Computed values

ZrAu2NiO4 [Pm, monoclinic] was studied in PET-OMat, harmonic, on a structure that the potential relaxed and DFT didn't, where its MLIP-predicted lowest ω_opt(Γ) (< 0 if imaginary) equals 9 cm^-1, its maximum phonon frequency at Γ from a machine-learned interatomic potential (no NAC) equals 745 cm^-1, its phonon ω_min over cell-doubling q (ML potential, < 0 if imaginary) equals 4 cm^-1, its largest imaginary phonon frequency from a machine-learning potential (given as negative, 0 if none) equals 0 cm^-1, its phonon ω_max (MLIP) equals 769 cm^-1 and its ⟨ω_ph⟩ (ML potential) equals 285 cm^-1.